{"formula": "Ga5PAs4", "sg": "Cm, no. 8", "case": "neutral missing arsenic atom (v_As) (site 1 of 4), calculated in a cell of 30 atoms", "xc": "GGA-PBE", "remark": "doubtful", "total magnetic moment per cell [μB]": 0.161, "maximum spin magnetic moment on a single atom [μB]": 0.032}